DFT results

Q: What does HSE give for Ba2In2O5 (space group C2/m)?
A: The lattice constant a is 11.87 angstrom, the lattice parameter b is 4.312 angstrom and the c-axis length is 6.372 angstrom.

Q: What does r²SCAN give for PbLiCsSe2 (space group C2/m, No. 12)?
A: The formation energy per atom is -1.11 eV/atom.

Task: estimate the HSE result for a Sn2In2Ag5(010) slab (space group P-1, No. 2) (10.2 Å slab).
Answer: electron work function 4.05 eV

Task: estimate the r²SCAN result for Cu2KRbH4 (space group F-43m, No. 216).
Answer: cell volume per atom 14.1 Å³/atom

Task: estimate the HSE result for an AlPd7Ge2(100) slab (space group I4/mmm, No. 139) (4.0 Å slab).
Answer: electron work function 4.57 eV

Q: What does r²SCAN give for a neutral Sn-on-Ag antisite (site 1 of 2) in Ag2SnSb (space group P21/m) (32-atom cell)?
A: The DOS within ~0.4 eV of E_F is 0.369 states/eV per atom.

Task: estimate the HSE12s result for a two-dimensional structure of Bi2Sb2S3Se3 (remark: doubtful).
Answer: ionization potential (IP) 6.19 eV

Q: What does r2SCAN+rVV10 give for a neutral molybdenum vacancy defect (v_Mo) in La2GeMoO8 (space group I-4, No. 82) (48-atom supercell)?
A: The total spin moment per cell is 6 μ_B and the max. atomic spin moment m_s is 1.062 μ_B.

Q: What does r²SCAN give for a K4CsH5(110) slab (space group C2/m, No. 12) (11.5 Å slab)?
A: The EA is 0.71 eV.

Task: estimate the GFN1-xTB (tight binding) result for Sn substituting for Ge (next to 2 C and 2 Si) in Ge2Si7C (space group Imm2) (25% Sn).
Answer: calculated HOMO-LUMO gap 0.000 eV

Task: estimate the GGA-PBEsol result for Nb3TiC2P2 (space group P3m1, No. 156).
Answer: cell volume per atom 13.0 Å³/atom

Q: What does PET-OMat-S+D3(BJ) (machine-learned potential) give for neutral hydrogen in an interstitial position (H_i) in SnCd4GeO8 (space group C2/m, No. 12) (28-atom cell, chemical potentials of the pure elements)?
A: The ΔE_f is 0.04 eV.

Q: What does GGA-PBEsol give for a cobalt monogermanide(100) slab (space group Pnma, No. 62) (10.7 Å slab)?
A: The total magnetic moment per atom is 0.28 μB per atom.

Q: What does r2SCAN+rVV10 give for NiSrF4 (space group Cmc21, No. 36) (remark: not the ground state)?
A: The total magnetic moment per atom is 0.33 μB per atom.

Q: What does MACE-MPA-0 (machine-learned potential) give for RhLa (space group P21/m, No. 11)?
A: The bulk elastic modulus is 77 GPa.

Task: estimate the HSE result for a neutral tin vacancy defect (v_Sn) (site 2 of 3) in Sn4Au3Ba2Ge (space group P-4m2, No. 115) (30-atom cell, chemical potentials of the pure elements) (remark: doubtful: it includes the strain energy of another functional's geometry).
Answer: ΔE_f 0.94 eV

Q: What does r²SCAN give for Cu substituting for Pb in BaPbHf2O6 (space group Amm2) (1 in 4) (remark: doubtful)?
A: The calculated largest eigenvalue gap in the neighborhood of the Fermi level is 2.544 eV.

Q: What does TM give for Sn8AgCuPd4 (space group C2/m, No. 12)?
A: The DOS within ~0.4 eV of E_F is 0.376 states/eV per atom.

Task: estimate the r²SCAN result for a tantalum dopant on a zirconium site (Ta_Zr) in a sheet of SnZrHfSe6 (1/4 substitution).
Answer: lattice constant a 6.604 angstrom, thickness t measured between outermost atomic centres 3.156 angstrom, mean distance between the dopant and its 6 nearest neighbours 2.603 angstrom and relative change in area per atom -0.306 %

Task: estimate the LDA result for a tungsten dopant on a gallium site (W_Ga) in rocksalt gallium(III) nitride (1/16 substitution) (remark: doubtful: the moment doesn't fit the electron count, so bands are partly filled on this k-mesh).
Answer: total spin moment per cell 2.156 μ_B and max. atomic spin moment m_s 1.359 μ_B

Q: What does r²SCAN give for neutral hydrogen in an interstitial position (H_i) in 6R-calcium disilicide (24-atom supercell) (remark: doubtful)?
A: The DOS within ~0.4 eV of E_F is 0.225 states/eV per atom.

Q: What does r2SCAN+D3(BJ)-ATM give for Ag substituting for Ca in CaAuBi (space group F-43m) (1 in 8)?
A: The DOS within ~0.4 eV of E_F is 0.145 states/eV per atom.

Task: estimate the GGA-PBEsol result for strontium orthovanadate (space group C2, No. 5).
Answer: separation of the closest pair of atoms 1.694 angstrom

Task: estimate the HSE result for a neutral zinc vacancy defect (v_Zn) in AlZnBa4 (space group P4/mmm, No. 123) (24-atom cell, chemical potentials of the pure elements) (remark: doubtful: it includes the strain energy of another functional's geometry).
Answer: ΔE_f 0.91 eV